Simulation summary

Cs1 K1 S1 [Pnma] was studied in r²SCAN+rVV10 shifted to the HSE06 gap, where its refractive index n along [100] at λ = 589 nm equals 1.98, its refractive index along the b axis at 589 nm equals 1.96 and its c-axis refractive index at 589 nm equals 1.98.
In2 Te3 [Cm] was studied in r²SCAN+rVV10 shifted to the HSE06 gap, where its principal index of refraction at λ = 589 nm with vibration direction 16° from c equals 4.61, its refractive index along the b axis at 589 nm equals 3.80 and its index of refraction at 18° to the a-axis for a wavelength of 589 nm equals 3.84.
Fr2 O5 Se2 [Cm] was studied in r²SCAN+rVV10 shifted to the HSE06 gap, where its refractive index n for 589 nm light polarised almost normal to the a–b plane equals 1.73, its index of refraction at 5° to the a-axis for a wavelength of 589 nm equals 1.83 and its refractive index along the b axis at 589 nm equals 1.87.
Ag2 Fr1 Rb1 Te2 [P-3m1] was studied in r²SCAN+rVV10 shifted to the HSE06 gap, where its n(E ⊥ c) at 589 nm equals 3.03 and its c-axis refractive index at 589 nm equals 2.26.